Calculations on trigonal Ti3SeCl7 (P3) with r²SCAN+U+rVV10 yield a shortest Ti–Cl distance of 2.39 Å and a shortest Ti–Se distance of 2.53 Å. With r²SCAN, we obtain for CrMnNi4Sn2 (R-3m) a shortest Mn–Ni distance of 2.57 Å, a shortest Ni–Sn distance of 2.58 Å and a shortest Cr–Ni distance of 2.62 Å. With r²SCAN+U, we obtain for orthorhombic strontium yttrium iron oxide SrYFe2O6 (Pmn2_1) a shortest Fe–O distance of 1.94 Å, a shortest Y–O distance of 2.29 Å and a shortest Sr–O distance of 2.46 Å. With r²SCAN, we obtain for monoclinic potassium gadolinium copper sulfide K2Gd4Cu4S9 (C2/m) a shortest Cu–S distance of 2.34 Å, a shortest Gd–S distance of 2.69 Å and a shortest K–S distance of 3.15 Å. With r²SCAN+rVV10, we obtain for monoclinic thallium silver actinium bromide TlAgAcBr5 (C2/c) a shortest Ag–Br distance of 2.68 Å, a shortest Ac–Br distance of 3.00 Å and a shortest Tl–Br distance of 3.23 Å. Calculations on orthorhombic intermetallic CaAg5Al7 (Imm2) with r²SCAN yield a shortest Ag–Al distance of 2.62 Å, an Al–Al nearest-neighbor distance of 2.65 Å and a shortest Ca–Al distance of 3.21 Å. Calculations on rhombohedral rubidium cerium vanadium sulfide Rb4Ce3VS8 (R-3m) with r²SCAN+rVV10 yield a shortest V–S distance of 2.68 Å, a shortest Ce–S distance of 2.81 Å and a shortest Rb–S distance of 3.27 Å. Calculations on HfAuZn2 (Cmcm) with r²SCAN yield a Zn–Zn nearest-neighbor distance of 2.45 Å, a shortest Au–Zn distance of 2.58 Å and a shortest Hf–Zn distance of 2.91 Å. With r²SCAN, we obtain for orthorhombic uranium plutonium nitride U2PuN3 (Immm) a shortest U–N distance of 2.40 Å and a shortest Pu–N distance of 2.46 Å. With r²SCAN, we obtain for CaTbCuSe2S (Cmcm) a shortest Cu–S distance of 2.38 Å, a shortest Cu–Se distance of 2.45 Å, a shortest Tb–S distance of 2.79 Å and a shortest Ca–S distance of 2.89 Å. Calculations on monoclinic Fe2Si2O7 (P2_1/c) with r²SCAN+U yield a shortest Si–O distance of 1.60 Å and a shortest Fe–O distance of 1.83 Å. With r²SCAN, we obtain for orthorhombic intermetallic ZrIrAl (Pnma) a shortest Ir–Al distance of 2.55 Å and a shortest Zr–Ir distance of 2.64 Å. With r²SCAN, we obtain for monoclinic intermetallic MgAg6In5 (C2/m) a shortest Mg–Ag distance of 2.90 Å and a shortest Ag–In distance of 2.92 Å. With r²SCAN, we obtain for tetragonal intermetallic MgMnCu4Al2 (P4/mmm) a shortest Cu–Al distance of 2.56 Å, a shortest Mn–Cu distance of 2.56 Å and a shortest Mg–Cu distance of 2.62 Å. Calculations on monoclinic intermetallic ScRuGa2 (P2_1/m) with r²SCAN yield a Ga–Ga nearest-neighbor distance of 2.49 Å, a shortest Ru–Ga distance of 2.55 Å and a shortest Sc–Ru distance of 2.68 Å. Calculations on orthorhombic barium terbium zinc oxide BaTb2ZnO5 (Pnma) with r²SCAN yield a shortest Zn–O distance of 1.97 Å, a shortest Tb–O distance of 2.30 Å and a shortest Ba–O distance of 2.70 Å. Calculations on Hf15SiO32 (P1) with r²SCAN yield a shortest Si–O distance of 1.66 Å and a shortest Hf–O distance of 1.98 Å. With r²SCAN+rVV10, we obtain for Ca3Ga2Cl8 (C2/m) a shortest Ca–Cl distance of 2.70 Å and a shortest Ga–Cl distance of 2.84 Å. With r²SCAN+U, we obtain for monoclinic calcium manganese platinum oxide Ca2MnPtO6 (C2/m) a shortest Mn–O distance of 1.91 Å, a shortest Pt–O distance of 2.01 Å and a shortest Ca–O distance of 2.27 Å. Calculations on Y3IrC4 (Immm) with r²SCAN yield a C–C nearest-neighbor distance of 1.46 Å, a shortest Ir–C distance of 2.22 Å and a shortest Y–C distance of 2.55 Å. With r²SCAN, we obtain for tetragonal cerium magnesium silicide CeMgSi2 (I4_1/amd) a Si–Si nearest-neighbor distance of 2.31 Å, a shortest Mg–Si distance of 2.77 Å and a shortest Ce–Si distance of 3.12 Å. Calculations on cubic molybdenum manganese nitride MoMn3N (Pm-3m) with r²SCAN yield a shortest Mn–N distance of 1.96 Å and a shortest Mo–Mn distance of 2.77 Å. With r²SCAN, we obtain for trigonal strontium aluminum vanadium oxide Sr3Al2VO9 (P-3m1) a shortest Al–O distance of 1.88 Å, a shortest V–O distance of 1.88 Å and a shortest Sr–O distance of 2.68 Å. With r²SCAN, we obtain for cubic intermetallic LaCu4In (F-43m) a Cu–Cu nearest-neighbor distance of 2.57 Å, a shortest Cu–In distance of 3.05 Å and a shortest La–Cu distance of 3.06 Å. Calculations on Fr2NaInBr6 (Fm-3m) with r²SCAN+rVV10 yield a shortest In–Br distance of 2.68 Å, a shortest Na–Br distance of 2.87 Å and a shortest Fr–Br distance of 3.93 Å. With r²SCAN, we obtain for HfRu5Al4 (P4/mmm) a shortest Ru–Al distance of 2.60 Å and a shortest Hf–Ru distance of 2.72 Å. With r²SCAN, we obtain for FrPuO4 (P4/mmm) a shortest Pu–O distance of 1.81 Å and a shortest Fr–O distance of 3.29 Å. Calculations on tetragonal HfTiSi2As2 (P4mm) with r²SCAN yield a Si–Si nearest-neighbor distance of 2.49 Å, a shortest Ti–As distance of 2.65 Å and a shortest Hf–As distance of 2.71 Å. With r²SCAN, we obtain for orthorhombic intermetallic MnNi6Pt5 (Cmmm) a shortest Ni–Pt distance of 2.59 Å and a shortest Mn–Ni distance of 2.61 Å. With r²SCAN+rVV10, we obtain for orthorhombic radium gadolinium copper telluride RaGdCuTe3 (Cmcm) a shortest Cu–Te distance of 2.65 Å, a shortest Gd–Te distance of 3.03 Å and a shortest Ra–Te distance of 3.54 Å. Calculations on orthorhombic intermetallic Pd5Bi2 (Cccm) with r²SCAN yield a Pd–Pd nearest-neighbor distance of 2.81 Å and a shortest Pd–Bi distance of 2.83 Å. With r²SCAN, we obtain for tetragonal SrSnS2F (P4/nmm) a shortest Sn–S distance of 2.41 Å and a shortest Sr–F distance of 2.46 Å.